Calculated properties

Within r2SCAN+rVV10, the reaction MoO2Cl2 → MoO2Cl* + Cl* at a full inhibitor layer of butanal (bound by butanal → C4H7O* + ½ H2; 4.0 per nm²) on pristine W(110) (1.48 nm² cell) is found to have a reacting Mo-Cl distance at the transition state of 2.51 angstrom, a reacting Mo-W distance at the transition state of 3.67 angstrom and a reacting Cl-W distance at the transition state of 3.03 angstrom.

The reaction MoCl5 → MoCl4* + Cl* at a full inhibitor layer of 3-hexyne (bound by hexyne → C6H9* + ½ H2; 3.2 per nm²) on pristine Ru(0001) (1.57 nm² cell) was studied in r2SCAN+rVV10 (remark: an unconfirmed saddle), where its reacting Mo-Cl distance at the transition state equals 2.77 angstrom and its reacting Cl-Ru distance at the transition state equals 2.93 angstrom.

Within r2SCAN+rVV10, the reaction MoOCl4 → MoOCl3* + Cl* at a full inhibitor layer of ethanol (bound by EtOH → C2H5O* + ½ H2; 6.7 per nm²) on pristine TiN(100) (1.78 nm² cell) is found to have a reacting Mo-Cl distance at the transition state of 3.06 angstrom and a reacting Cl-Ti distance at the transition state of 2.81 angstrom.

Within r2SCAN+rVV10, the reaction MoO2Cl2 → MoO2Cl* + Cl* at a full inhibitor layer of aniline (bound by aniline → aniline*; 1.8 per nm²) on pristine Pt(111) (1.67 nm² cell) (remark: an unconfirmed saddle) is found to have a reacting Mo-Cl distance at the transition state of 3.26 angstrom, a reacting Mo-Pt distance at the transition state of 2.46 angstrom and a reacting Cl-Pt distance at the transition state of 2.36 angstrom.